DFT results

Q: What does r²SCAN with HSE06 band edges give for a N substitutional on O in cassiterite (tin dioxide) (in the growth regime where the defect forms most readily) (remark: further charges may be stable)?
A: The formation energy ΔE_f with the Fermi level at the center of the bandgap is 2.72 eV.

Task: estimate the DFT-r2SCAN result for a pair made of a Si substitutional on Y and a Si substitutional on Y in cubic yttrium oxide in Ia3̄ (remark: the host may rearrange around Si_Y–Si_Y(0); the host may rearrange around Si_Y–Si_Y(-2)).
Answer: (2-/0) thermodynamic transition level above the valence band edge 4.19 eV

Q: What does r²SCAN on a learned potential's paths give for La vacancy hopping in LaSiP₃ in P2₁/c (ion charge: 3, path: the easiest)?
A: The E_m is 1.55 eV.

Q: What does DFT-r2SCAN give for a (110)-oriented surface of filled skutterudite Ru₄LaP₁₂ (outermost layer 2 P, subsurface Ru₂P₂)?
A: The work function is 4.81 eV.

Q: What does DFT-HSE06 give for a Ni substitutional on Ta in calcium pyrotantalate in C2/m (remark: further charges may be stable)?
A: The (+/2+) thermodynamic transition level above the valence band edge is 1.05 eV, the (+/2+) thermodynamic transition level below the conduction band edge is 5.20 eV, the (-/+) thermodynamic transition level above the valence band edge is 1.69 eV, the (-/+) thermodynamic transition level below the conduction band edge is 4.56 eV, the (2-/-) thermodynamic transition level above the valence band edge is 2.48 eV and the (2-/-) thermodynamic transition level below the conduction band edge is 3.77 eV.

Task: estimate the DFT-r2SCAN result for a random alloy of BaYLaPdO₅ in P4/mbm.
Answer: average nearest-neighbor distance d(Y–O) 2.44 Å and average nearest-neighbor distance d(La–O) 2.53 Å

Q: What does r²SCAN with HSE06 band edges give for La₃ONS₂ in C2/m?
A: The p-type Fermi-level pinning energy relative to the valence band maximum is 1.80 eV and the E_C − E_F at the n-type dopability limit is 0.20 eV.

Q: What does DFT-r2SCAN give for a (100)-oriented surface of V₂Si in Pnma (outermost layer Si, subsurface V)?
A: The Δz of surface Si (positive away from the slab center) is 0.05 Å.